Calculations on FePbTeO<sub>6</sub> (P312) with DFT (r2SCAN) yield a formation energy of -1.3 eV/atom. With DFT (r2SCAN), we obtain for AlRhCu<sub>2</sub>Ni<sub>2</sub> (Imm2) (remark: doubtful: the average over energy may be far from the value at the Fermi level itself, and can even change the other way) an electronic density of states near the Fermi level (within about 0.2 eV) of 0.807 states/eV per atom.